Within DD-r²SCANH with spin-orbit coupling, HgZnBe2Te4 (Pc) is found to have a computed band-gap energy of 1.9 eV.
Sr4Bi2Te (I-42d, No. 122) was studied in DFT-r2SCAN, where its volumetric mass density equals 5.75 g/cm^3, its E_compound − E_competing phases equals -16 meV atom⁻¹ and its cohesive energy (E_coh) equals 3.40 eV/atom.
WO3 (I-42d) was studied in r²SCAN+U, where its net magnetic moment μ equals 0.0 μB per atom.
Within DFT-HSE06, Bi12SiO20 (I-4, No. 82) is found to have a computed band-gap energy of 3.5 eV. Experimentally, Bi12SiO20 (I23) has a band gap of 3.25 eV (300 K, photocurrent excitation).
Within Boltzmann equation in PET-MAD, on a structure that the potential relaxed and DFT didn't, CsZnInTe3 (C2/c, No. 15) (temperature: 300) is found to have a directionally averaged lattice contribution to the thermal conductivity at room temperature (MLFF + BTE) of 0.44 W/(m K), a κL along the highest-κL direction (BTE, MLIP, 300 K) of 0.53 W/(m K), a lattice thermal conductivity along the least conductive direction at room temperature (BTE, machine-learned potential) of 0.25 W/(m K), a ratio of largest to smallest principal lattice thermal conductivity at room temperature from the phonon Boltzmann equation with a machine-learnt potential of 2.08, a MLIP-BTE average κ_lat at room temperature with no isotope scattering of 0.44 W/(m K) and a MLIP-BTE average phonon linewidth normalized by frequency at room temperature of 3.95 %.
Ag3Au3Ta2Te8 (R3m, No. 160) (temperature: 300) was studied in Boltzmann equation in r²SCAN+rVV10, where its average lattice thermal conductivity at room temperature from the Boltzmann transport equation with r2SCAN equals 1.47 W/(m K), its lattice thermal conductivity along the least conductive direction at room temperature (BTE, r2SCAN) equals 1.47 W/(m K), its ratio of κL in the most conductive direction to that in the least conductive at room temperature (Boltzmann transport, r²SCAN) equals 1.00, its mean relative spectral width of the phonon modes at room temperature from Boltzmann transport theory at the r²SCAN level equals 2.65 % and its proportion of κL due to wave-like phonon tunnelling at room temperature (Boltzmann equation, r2SCAN) equals 3.59 %.
Within DFT-r2SCAN, La3RhO (Pnma, No. 62) (spin-orbit: if heavy) is found to have a lowest principal value of ρe-ph at room temperature from r2SCAN with any correction for spin-orbit interaction of 284.40 micro-ohm cm, a resistivity anisotropy ρ_max/ρ_min (r2SCAN, with any spin-orbit correction) of 1.52, a phonon-limited resistivity at 77 K from the Ziman formula (r2SCAN, including any spin-orbit correction) of 73.51 micro-ohm cm, a phonon-limited TCR at room temperature (r2SCAN, including any SOC correction) of 0.343 % per K, a τ_Drude (300 K, r2SCAN, SOC-corrected where applicable) of 5.1 fs and a r²SCAN intraband plasma frequency with spin-orbit coupling correction, if any of 1.69 eV.
KNaHg2Sb2Te6 (Pmn21, No. 31) was studied in r²SCANh, where its ΔHf equals -0.5 eV/atom.